Computed values

one-dimensional long-period superstructure PdCu3 (space group P4/mmm), (102) surface
functional: r2SCAN
surface energy: 1.88 J/m²

ZrNbSi (space group #62)
functional: r2SCAN
bulk modulus: 160 GPa

NaNb3O8 (space group Pmmn)
functional: r2SCAN
net moment: 0.00 μB per atom

PtCdSi (space group #62)
functional: r2SCAN
volume: 17.0 Å³ per atom

Ti5Si3B (space group #193)
functional: r2SCAN
density: 4.42 g/cm³
cohesive energy: 5.67 eV/atom
states at Fermi level: 0.704 per eV per atom

MgZr4N5 (space group #87), (001) surface
functional: r2SCAN
remark: on (001), O next to Zr, H to N
energy of H2O's fragments side by side in r2SCAN: -0.98 eV

CaNi2SiP (space group #129), (201) surface, non-spin-polarized
functional: r2SCAN
work function: 3.68 eV

tetragonal cadmium diphosphide, (001) surface
functional: r2SCAN
remark: on (001), C next to Cd, H to P
energy of CH4's fragments side by side in r2SCAN: 1.14 eV

SiAs4Se8 (space group #216)
functional: HSE06+D3
volume: 23.9 Å³ per atom

TaTe3 (space group #63)
functional: r2SCAN+rVV10
exfoliation energy: 28.1 meV/Å²
exfoliation energy without the dispersion term: 9.35 meV/Å²

Ti4SiN3 (space group #194)
functional: r2SCAN+rVV10
bulk modulus: 236 GPa

Y4Mg3In (space group Im-3m)
functional: r2SCAN
net moment: 0.00 μB per atom